1. Rh5NiIn6 in P2/m, neutral Rh vacancy (site 2 of 3), 24-atom cell, from the pure elements: TM (remark: doubtful: it includes the strain energy of another functional's geometry) formation energy E_f 1.17 eV
2. Sn2Al3FeY3 in P-62m, neutral antisite Fe on the Sn sublattice (FeSn), 27-atom supercell, referenced to the pure elements: r2SCAN meta-GGA (remark: doubtful: the cells may be in different spin or electronic states, so their differences needn't come from the stated change) formation energy E_f 2.16 eV
3. Ir4Mg8Sr in I4/mmm, neutral antisite Mg on the Ir sublattice (MgIr), 52-atom supercell, referenced to the pure elements: MACE-MPA-0 (machine-learned potential) formation energy E_f 0.93 eV
4. Nb4Hf2CN5 in P3m1, neutral missing Nb atom (VNb) (site 4 of 4), 48-atom supercell, referenced to the pure elements: HSE06 hybrid DFT (remark: doubtful: it includes the strain energy of another functional's geometry) formation energy E_f 2.97 eV
5. Sn2AlPt9 in P4/mmm, neutral missing Sn atom (VSn), 24-atom supercell, referenced to the pure elements: DFT (PBEsol) formation energy E_f 2.98 eV
6. PdRhY2 in P4/mmm, neutral missing Y atom (VY), 32-atom supercell, referenced to the pure elements: DFT (PBEsol) (remark: doubtful) formation energy E_f 2.84 eV
7. NiCo3P4 in Pm, neutral missing P atom (VP) (next to 5 Co and 1 Ni), 32-atom supercell, referenced to the pure elements: r2SCAN+rVV10 formation energy E_f 1.03 eV
8. Y3PO3 in P-1, neutral O interstitial, 28-atom cell, from the pure elements: HSE06 hybrid DFT (remark: doubtful: it includes the strain energy of another functional's geometry) formation energy E_f -2.81 eV